Simulation summary

Task: estimate the LAK on r2SCAN geometries result for a Zn atom (bonded to 4 O; 4.00 Å from the defect) at an O vacancy holding one H (charge -1; as H on metal; the missing O was bonded to 1 In, 1 Ga and 2 Zn; nearest metals Ga at 1.7 Å, Zn at 2.0 Å, Zn at 2.4 Å, In at 3.1 Å and Ga at 3.2 Å) in am-InGaZnO4 (remark: such values missed their lab check; a learned potential made the glass; it may ionize in a larger cell; metals trap two of the electrons, and in HSE06 such forms are almost never as stable as charge +1; the sign means little, as η is near 1).
Answer: ⁶⁷Zn NQCC (C_Q) 19.3 MHz